Calculated properties

Crystal  Symmetry  Case  Theory  Remark  Result
HfCu3  Pm-3m  -  GGA-PBEsol  -  lowest Γ-point phonon frequency excluding acoustic modes (imaginary reported as negative) 62.88 cm⁻¹
Sn5Zn  Cmmm  -  r²SCAN  doubtful: it relaxed to a cell whose proportions differ from the given one's by over 8%  lowest Γ-point phonon frequency excluding acoustic modes (imaginary reported as negative) -45.36 cm⁻¹
HfP6Sc3Ti2  C2/m  -  GGA-PBEsol  -  lowest Γ-point phonon frequency excluding acoustic modes (imaginary reported as negative) 115.5 cm⁻¹
gallium(III) arsenate  I-4  -  GGA-PBEsol  -  lowest Γ-point phonon frequency excluding acoustic modes (imaginary reported as negative) 133.8 cm⁻¹; average ε∞ 2.789; orientationally averaged refractive index in the long-wavelength limit 1.670; Δn (ne − no) 0.014
FGeLaN2  Cmcm  -  r²SCAN  -  lowest Γ-point phonon frequency excluding acoustic modes (imaginary reported as negative) 58.83 cm⁻¹
ScIr2Ga2  I4/mmm  -  HSE  -  lowest Γ-point phonon frequency excluding acoustic modes (imaginary reported as negative) 62.46 cm⁻¹
zinc metasilicate  Pm-3m  -  rigid-ion Morse (force field)  -  lowest Γ-point phonon frequency excluding acoustic modes (imaginary reported as negative) -129.8 cm⁻¹
C5Ta6  C2/m  -1% isotropic strain within the (001) plane  SevenNet-l3i5 (machine-learned potential)  -  lowest Γ-point phonon frequency excluding acoustic modes (imaginary reported as negative) 90.46 cm⁻¹